Simulation summary

With DFT (PBEsol), we obtain for In2GaSb2Bi (space group Imm2) (-4.5% uniaxial strain along [001], other dimensions held) a mean distance to the nearest neighbour of 2.728 Å, a shortest distance from Ga to its first shell of neighbours of 2.664 Å and a longest distance from Ga to its first shell of neighbours of 2.712 Å. With DFT (PBE), we obtain for purple plague (AuAl2) (uniaxially strained by -0.75% along [001]) a lowest optical phonon at the zone centre (negative if imaginary) of 220.9 cm⁻¹. With DFT (PBE), we obtain for Ga3AlP2As2 (space group No. 38) a volume of 22 Å³ per atom. With MEAM (force field), we obtain for titanium nitride (TiN) (+2% biaxial strain in (001), no Poisson relaxation) an energy relative to the unstrained cell of 16.28 meV/atom and a mean in-plane stress, positive in tension of 12.99 GPa. Calculations on SnGeSi4 (space group No. 2) with DFT (PBEsol) yield a lattice constant a of 6.904 Å, a lattice constant b of 6.910 Å, a lattice constant c of 6.920 Å, a density of 3.736 g/cm³, a mean distance to the nearest neighbour of 2.392 Å and a shortest distance from Ge to its first shell of neighbours of 2.387 Å. Calculations on the Fe-Co-Pd-Au compound FeCoPdAu (space group No. 47) with SevenNet-0 (machine-learned potential) yield an energy of formation of 0.1 eV per atom. Calculations on magnesium lanthanum indium oxide (MgLaInO4) (space group No. 107) (keeping the MgLaYO4 lattice) with TPSS yield a mean electron mass of 0.27 electron masses. Calculations on molybdenum tungsten oxide (MoWO6) (space group No. 123) ((001) in-plane biaxial strain of +1%) with DFT-LDA yield a lowest optical phonon at the zone centre (negative if imaginary) of -677.8 cm⁻¹. Calculations on lead lanthanum tantalum oxide (Pb2LaTaO6) (space group No. 25) with HSE06 hybrid DFT yield a computed band gap of 2.8 eV. Calculations on Al2Co (space group P-3m1) with DFT (PBEsol) yield a density of states within about 0.2 eV of the Fermi level of 0.388 states/eV per atom, a mean Fermi velocity of 5.535 10⁵ m/s, an elastic constant C11 of 305.8 GPa, an elastic constant C12 of 122.7 GPa, an elastic constant C13 of 44.45 GPa and an elastic constant C33 of 259.5 GPa. With DFT (PBEsol), we obtain for lanthanum lead tin sulfide (La2PbSnS6) (space group No. 14) (uniaxially strained by -3.6% along [100]) a volume of 24 Å³ per atom. Calculations on Ca3AsSb (space group No. 221) with AM05 yield a computed smallest direct gap of 0.396 eV. Calculations on TiSi3O8 (space group No. 160) with DFT (PBE) yield an energy of formation of -2.7 eV per atom. With SevenNet-0 (machine-learned potential), we obtain for lead hafnium titanium oxide (Pb2HfTiO6) (space group No. 225) (uniaxially strained by +2.4% along [110]) an energy relative to the unstrained cell of 3.636 meV/atom and a uniaxial stress, positive in tension of 3.763 GPa. Calculations on the Fe-Co-Mn-Ni compound Fe2Co2MnNi (space group No. 123) with MACE-MPA-0 (machine-learned potential) (remark: without LO-TO splitting) yield a top optical phonon of 241 cm⁻¹. With DFT (PBEsol), we obtain for copper mercury bromide (Cu2HgBr4) (space group No. 121) an energy of formation of -0.5 eV per atom. With DFT (PBEsol), we obtain for Ti4In2CO (space group No. 164) ((0001) in-plane biaxial strain of -1%) a strain normal to the (0001) plane of 0.751 %. Calculations on CsCl-type NbRu with DFT (PBE) yield a density of states within about 0.2 eV of the Fermi level of 1.635 states/eV per atom and a mean Fermi velocity of 3.256 10⁵ m/s. With DFT (PBE), we obtain for magnesium cadmium cobalt telluride (Mg3CdCo2Te6) (space group No. 6) a volume of 32 Å³ per atom. Calculations on Pb3S2Se (space group No. 164) (uniaxially strained by +0.75% along [0001]) with DFT (PBEsol) (remark: without LO-TO splitting) yield a top optical phonon of 228 cm⁻¹. With GW (G0W0 from PBEsol), we obtain for scandium lead tantalum oxide (ScPb2TaO6) (space group No. 25) (uniaxially strained by +2% along [001]) a computed smallest direct gap of 3.490 eV. With r2SCAN meta-GGA, we obtain for Ta2O5 (space group I4/mmm) a density of 5.548 g/cm³, a mean distance to the nearest neighbour of 1.910 Å, a lattice constant a of 5.260 Å, a lattice constant c of 9.561 Å and a shortest distance from Ta to another atom of 1.888 Å. In the lab, Ta2O5 (α, tetragonal) shows a density of 8.53 g/cm³ (X-ray). Calculations on Al2CS (space group No. 160) with SevenNet-l3i5+D3(BJ) (machine-learned potential) yield a bulk modulus of 112 GPa. With MACE-MPA-0 (machine-learned potential), we obtain for hafnium zirconium niobium oxide (Hf2ZrNbO8) (space group No. 115) (uniaxially strained by -1.5% along [110]) a volume of 11 Å³ per atom.